DFT results

Q: What does r2SCAN give for the F_O defect in a-In-Zn-O (In/Zn = 1/2) (remark: a learned potential made the glass; not checked against measurements; a lower hop is often missed; one hop doesn't show how mobile it is)?
A: The standard deviation over sites of the lowest single-hop barrier for F migration, charge +1 is 0.66 eV.

Q: What does r2SCAN give for amorphous indium gallium zinc oxide (In:Ga:Zn = 1:4:1 in atomic ratio) with interstitial oxygen (remark: a learned potential made the glass; not checked against measurements; it may sooner change its charge at some sites; a lower hop is often missed)?
A: The standard deviation over sites of the lowest single-hop barrier (charge -2, the spare oxide ion moves on) is 0.33 eV.

Task: estimate the HSE06 (relaxed in HSE06) result for amorphous gallium tin zinc oxide (Ga:Sn:Zn = 1:2:4 in atomic ratio) with interstitial hydrogen (remark: a learned potential made the glass; not checked against measurements; a larger cell would probably lower r2SCAN's barrier at some sites).
Answer: σ(E_m,min) over sites, metal-bound H → OH, q = -1 0.47 eV

Task: estimate the HISS result for O-site vacancy in amorphous quaternary Al–Sn–Zn–O, Al:Sn:Zn = 1:2:4 (remark: a learned potential made the glass; not checked against measurements).
Answer: standard deviation across sites of the minimum activation energy for a single vacancy jump, in the +2 charge state 0.43 eV

Task: estimate the HSE06 (relaxed in HSE06) result for hydrogen-occupied oxygen vacancy (one H) in a-In-Ga-Sn-O, metal atomic ratio In:Ga:Sn = 4:1:1 (remark: a learned potential made the glass; not checked against measurements; in r2SCAN it would probably ionise first at some sites).
Answer: σ(E_m,min) over sites, metal-bound H → OH, q = +1 0.26 eV and standard deviation of the minimum single-jump activation energy across sites (H hopping among metals, charge +1) 0.50 eV

Task: estimate the HISS result for oxygen vacancy in amorphous In–Si–O (In:Si = 14:1) (remark: a learned potential made the glass; not checked against measurements).
Answer: standard deviation across sites of the minimum activation energy for a single vacancy jump, in the +2 charge state 0.51 eV

Q: What does HISS give for F on O's site in amorphous In-Ga oxide (In:Ga = 1:1) (remark: a learned potential made the glass; not checked against measurements; a lower hop is often missed; one hop doesn't show how mobile it is)?
A: The standard deviation over sites of the lowest single-hop barrier for F migration, charge +1 is 0.82 eV.

Task: estimate the HISS result for amorphous indium gallium zinc oxide (In:Ga:Zn = 5:1:3 in atomic ratio) with interstitial chlorine (remark: a learned potential made the glass; not checked against measurements; a lower hop is often missed; one hop doesn't show how mobile it is).
Answer: standard deviation over sites of the lowest single-hop barrier for Cl migration, charge -1 0.86 eV

Task: estimate the HSE06 result for O at an interstitial site in amorphous Ga-Zn oxide (Ga:Zn = 1:5 at. ratio) (remark: a learned potential made the glass; not checked against measurements; it may sooner change its charge at some sites; a lower hop is often missed).
Answer: standard deviation over sites of the lowest single-hop barrier (charge -2, the spare oxide ion moves on) 0.27 eV

Task: estimate the r2SCAN result for Cl at an interstitial site in amorphous In-Ga oxide (In:Ga = 1:2 at. ratio) (remark: a learned potential made the glass; not checked against measurements; a lower hop is often missed; one hop doesn't show how mobile it is).
Answer: standard deviation over sites of the lowest single-hop barrier for Cl migration, charge -1 0.53 eV

Q: What does HSE06 give for H at an interstitial site in amorphous Ga-Sn oxide (Ga:Sn = 1:1 at. ratio) (remark: a learned potential made the glass; not checked against measurements; in r2SCAN it would probably ionise first at some sites)?
A: The standard deviation of the minimum single-jump activation energy across sites (H hopping among metals, charge -1) is 0.62 eV.

Q: What does HISS give for the F_O defect in a-In-Zn-O (In/Zn = 5/1) (remark: a learned potential made the glass; not checked against measurements; a lower hop is often missed; one hop doesn't show how mobile it is; the sites that gave a value needn't be typical)?
A: The standard deviation over sites of the lowest single-hop barrier for F migration, charge +1 is 0.62 eV.

Task: estimate the DD-PBE0 result for an O vacancy in amorphous Sn-Zn oxide (Sn:Zn = 1:2) (remark: a learned potential made the glass; not checked against measurements; in r2SCAN it would probably ionise first at most sites; a larger cell would probably lower r2SCAN's barrier at most sites).
Answer: standard deviation across sites of the minimum activation energy for a single vacancy jump, in the 0 charge state 0.42 eV

Q: What does HSE06 give for an O vacancy holding one H in amorphous In-Ga-Zn oxide (In:Ga:Zn = 1:1:4) (remark: a learned potential made the glass; not checked against measurements)?
A: The σ(E_m,min) over sites, metal-bound H → OH, q = +1 is 0.23 eV.